Calculated properties

BaAgPdF6 [P1]
functional: r2SCAN and HSE06
largest longitudinal e: 0.28 C/m²
largest longitudinal d: 5.5 pC/N
largest shear d: 11.4 pC/N
size of hydrostatic d: 3.5 pC/N
largest longitudinal g: 68.3 mV m/N
largest thickness coupling k2: 1.0 %